Computed values

Within DFT (r2SCAN), a Zn atom (bonded to 4 O; 3.39 Å from the defect) at interstitial H (charge +1; as a hydroxyl; nearest metals Zn at 2.3 Å, Zn at 2.5 Å, Zn at 2.5 Å, Zn at 2.5 Å and In at 2.6 Å) in amorphous In-Zn-O with In:Zn = 1:3 (remark: such values missed their lab check; a learned potential made the glass) is found to have a ⁶⁷Zn quadrupole coupling constant (C_Q) of 14.9 MHz and an asymmetry parameter of the nuclear quadrupole interaction of 0.35.
A Zn atom (bonded to 4 O; 3.18 Å from the defect) at an O vacancy (charge 0; the missing O was bonded to 2 Ga and 1 Zn; nearest metals Zn at 1.5 Å, Ga at 1.9 Å, Ga at 2.4 Å, Zn at 3.2 Å and Zn at 3.4 Å) in amorphous Ga-Zn oxide (Ga:Zn = 1:2) was studied in HSE06 on r2SCAN geometries (remark: such values missed their lab check; a learned potential made the glass), where its ⁶⁷Zn quadrupole coupling constant (C_Q) equals 35.0 MHz.
Within LAK on r2SCAN geometries, a Zn atom (bonded to 4 O; 2.44 Å from the defect) (the lower in coupling of 2 such) at interstitial H (charge +1; as a hydroxyl; nearest metals Zn at 2.4 Å, Zn at 2.4 Å, Zn at 2.5 Å, Zn at 2.6 Å and Zn at 2.8 Å) in amorphous Ga-Zn-O with Ga:Zn = 1:5 (remark: such values missed their lab check; a learned potential made the glass; includes a lasting rearrangement of the glass) is found to have a ⁶⁷Zn quadrupole coupling constant (C_Q) of 17.1 MHz.
Within HSE06 on r2SCAN geometries, a Zn atom (with a share of the trapped electrons; neighbours O at 1.94, 1.97 and 2.07 Å; nearest metal Zn at 2.51 Å; 1.54 Å from the defect) at an O vacancy (charge 0; the missing O was bonded to 2 In and 2 Zn; nearest metals Zn at 1.5 Å, Zn at 1.6 Å, In at 2.3 Å, In at 2.6 Å and Zn at 2.9 Å) in amorphous In-Zn-O with In:Zn = 1:2 (remark: such values missed their lab check; a learned potential made the glass; the sign means little, as η is near 1) is found to have a ⁶⁷Zn quadrupole coupling constant (C_Q) of 15.5 MHz and an asymmetry parameter of the nuclear quadrupole interaction of 0.92.
A Zn atom (bonded to 4 O; 3.85 Å from the defect) (the higher in coupling of 2 such) at two interstitial H from a split H2 (charge 0; as one H on metal and a hydroxyl; the metals nearest to either H are Zn at 1.6 Å, Zn at 2.4 Å, Zn at 2.5 Å, In at 2.6 Å and In at 2.7 Å) in amorphous In-Zn-O with In:Zn = 1:5 was studied in LAK on r2SCAN geometries (remark: such values missed their lab check; a learned potential made the glass; includes a lasting rearrangement of the glass), where its ⁶⁷Zn quadrupole coupling constant (C_Q) equals 41.7 MHz.